First-principles data

Within DFT-r2SCAN, neutral Oᵢ in CaPt₃Si in I4mm (25-atom cell) is found to have a density of states within about 0.4 eV of the Fermi level of 0.249 states/eV per atom.
Within AM05, As₂SSc₆Se in Pm is found to have a density of states within about 0.4 eV of the Fermi level of 0.733 states/eV per atom.
A neutral Sn vacancy in Cd3SnSe4 in P4/mmm (32-atom cell) was studied in DFT-PBEsol, where its density of states within about 0.4 eV of the Fermi level equals 0.180 states/eV per atom.
Within mBEEF, a vanadium substitutional on Ta in TaTi₅ in P6̄2m (1 in 6) is found to have a density of states within about 0.4 eV of the Fermi level of 1.351 states/eV per atom.
Mo(W) in Pd₂W in I4/mmm (20% Mo) was studied in DFT (LDA), where its density of states within about 0.4 eV of the Fermi level equals 0.729 states/eV per atom.
Within DFT-HSE06, anti-ThCr2Si2-type BiLa₂O₂ is found to have a density of states within about 0.4 eV of the Fermi level of 0.145 states/eV per atom.
A neutral Pt vacancy (site 1 of 3) in Y2Pt4Al3Ge in P-4m2 (30-atom cell) was studied in DFT-PBEsol, where its density of states within about 0.4 eV of the Fermi level equals 0.482 states/eV per atom.
Within DFT-r2SCAN, a neutral N vacancy (site 1 of 4) in V3W3N4 in P4mm (40-atom cell) is found to have a density of states within about 0.4 eV of the Fermi level of 0.492 states/eV per atom.
Within DFT-PBEsol, C₂GeSi₄ in Cm is found to have a density of states within about 0.4 eV of the Fermi level of 0.202 states/eV per atom.
Within DFT-PBEsol, RuPdAs in F-43m is found to have a density of states within about 0.4 eV of the Fermi level of 0.530 states/eV per atom, a shear modulus (Hill average) of 73.59 GPa, a Young's modulus (Hill average) of 196.8 GPa, an elastic constant C11 of 340.8 GPa, an elastic constant C12 of 131.3 GPa and an elastic constant C44 of 57.93 GPa.
Within DFT-HSE06, neutral V(Ta) in Hf₂NTaTi in P4/mmm (40-atom cell) is found to have a density of states within about 0.4 eV of the Fermi level of 0.493 states/eV per atom.
Within DFT-PBEsol, Cu(Pd) in Ga₂MgPd₄Sc in P4/mmm (1 in 16) is found to have a density of states within about 0.4 eV of the Fermi level of 0.446 states/eV per atom.
AlCa₂Sc₂Zn₇ in P2₁ (middle pair) was studied in HISS (remark: doubtful: the average over energy may be far from the value at the Fermi level itself, and can even change the other way), where its density of states within about 0.4 eV of the Fermi level equals 0.359 states/eV per atom.
Within DFT-PBEsol, AlCo₃Nb₂ in P6₃/mmc is found to have a density of states within about 0.4 eV of the Fermi level of 1.270 states/eV per atom, a shear modulus (Hill average) of 90.00 GPa, a Young's modulus (Hill average) of 238.2 GPa, an elastic constant C11 of 401.7 GPa, an elastic constant C12 of 127.5 GPa and an elastic constant C13 of 147.3 GPa.
Within r2SCAN+SOC, Ga(Ge) (site 1 of 8) in Ge₈MoNb₂Ta in Pm (1 in 16) is found to have a density of states within about 0.4 eV of the Fermi level of 0.487 states/eV per atom.
Within r2SCAN+D3(BJ), La2IrRhP2O2 in P-4m2 is found to have a density of states within about 0.4 eV of the Fermi level of 0.418 states/eV per atom.
AsCr₃Hf₃P₂ in P6̄2m was studied in WC, where its density of states within about 0.4 eV of the Fermi level equals 0.705 states/eV per atom.
Within DFT-HSE06, neutral Y(Pd) (site 1 of 3) in Ga₃GePd₄Y₂ in P4̄m2 (30-atom cell) is found to have a density of states within about 0.4 eV of the Fermi level of 0.391 states/eV per atom.
Within HISS, HfPt8 in I4/mmm is found to have a density of states within about 0.4 eV of the Fermi level of 0.660 states/eV per atom.
Bi(Fe) in L12 Fe₃Ge (16.7% Bi) was studied in MS-B86bl, where its density of states within about 0.4 eV of the Fermi level equals 0.659 states/eV per atom, its spin polarisation near the Fermi level equals -37.84 %, its net spin moment of the cell equals 12.52 μB and its largest spin moment on one atom equals 2.825 μB.
Within AM05, Hf substituting for Bi in Y2BiO2 in I4/mmm (1 in 5) is found to have a density of states within about 0.4 eV of the Fermi level of 0.270 states/eV per atom.
Within DFT-r2SCAN, Hg(Al) (site 6 of 6) in Al₆CoCu₃ in P3m1 (1 in 18) is found to have a density of states within about 0.4 eV of the Fermi level of 0.198 states/eV per atom.
Within r2SCAN+rVV10, Al₄Au₃Ca₂In in P4̄m2 is found to have a density of states within about 0.4 eV of the Fermi level of 0.394 states/eV per atom.
Neutral Zrᵢ in HfN₄Ti₄Zr₃ in Pm (24-atom cell) was studied in vdW-DF3-opt2 (remark: doubtful: the average over energy may be far from the value at the Fermi level itself, and can even change the other way), where its density of states within about 0.4 eV of the Fermi level equals 0.543 states/eV per atom.
CdGa₆In₂Sr₃Zn₃ in C2 was studied in DFT-PBEsol, where its density of states within about 0.4 eV of the Fermi level equals 0.326 states/eV per atom.
Within TM, neutral V(Ag) (site 1 of 2) in AgSbTe₂ in P3̄m1 (36-atom cell) is found to have a density of states within about 0.4 eV of the Fermi level of 0.521 states/eV per atom.
Neutral Zn(Zr) in ScZn₂Zr in P4/mmm (32-atom cell) was studied in r2SCAN+SOC, where its density of states within about 0.4 eV of the Fermi level equals 0.695 states/eV per atom.
Neutral Bᵢ in CuSe₄Ta₄Te₄ in I4̄m2 (26-atom cell) was studied in optB88-vdW, where its density of states within about 0.4 eV of the Fermi level equals 0.400 states/eV per atom.
Within OFR2, TiCuAg3Al in Amm2 is found to have a density of states within about 0.4 eV of the Fermi level of 0.404 states/eV per atom.
Within DFT-HSE06, As(N) (site 1 of 2) in β-Cr₂N (16.7% As) is found to have a density of states within about 0.4 eV of the Fermi level of 0.479 states/eV per atom.
Neutral Ga(Sc) (14-fold site) in Ga₂Sc₅Si in Fmmm (32-atom cell) was studied in HISS, where its density of states within about 0.4 eV of the Fermi level equals 0.557 states/eV per atom.
Within DFT-r2SCAN, In₃IrRhTi₃ in P3 is found to have a density of states within about 0.4 eV of the Fermi level of 0.530 states/eV per atom.